1. Y2Ir2O7 (Fd-3m), P substituting for O (next to 2 Ir), 1 in 28: hybrid DFT (HSE06) density of states within about 0.4 eV of the Fermi level 0.195 states/eV per atom
2. AlB$_2$ (11$\bar{2}$0) (P6/mmm, #191), 6.0 Å film: r2SCAN+D3(BJ) density of states within about 0.2 eV of the Fermi level 0.226 states/eV per atom
3. Pd$_2$Si (Fm$\bar{3}$m, #225), Bi dopant on a Si site (Bi$_{Si}$), 1 in 8: AM05 (remark: doubtful: it includes the strain energy of another functional's geometry) substitution energy 2.72 eV
4. In$_3$Al$_4$N$_7$ (Imm2, #44), neutral N vacancy defect (v$_{N}$) (next to 3 Al and 1 In), 28-atom cell: DFT (r2SCAN) (remark: doubtful) net spin moment of the cell 0.375 μB, largest spin moment on one atom 0.014 μB
5. TaV$_2$Si$_6$ (C222, #21): DFT-PBEsol density of states within about 0.4 eV of the Fermi level 0.410 states/eV per atom
6. CrMnRh$_6$ (P4/mmm, #123), Mg dopant on a Mn site (Mg$_{Mn}$), 1 in 4: DFT-PBEsol density of states within about 0.4 eV of the Fermi level 0.975 states/eV per atom, spin polarisation near the Fermi level 23.40 %, net spin moment of the cell 9.731 μB, largest spin moment on one atom 2.978 μB
7. Y$_2$VO$_5$ (C2/c, #15), Nb dopant on a vanadium site (Nb$_{V}$), 1 in 4: revM11 (remark: doubtful) calculated widest gap near the Fermi level 8.724 eV
8. CaNiPN, slab model of the (100) surface, about 7 Å thick (on the ordered crystal's own axes): DFT-PBEsol density of states within about 0.2 eV of the Fermi level 0.435 states/eV per atom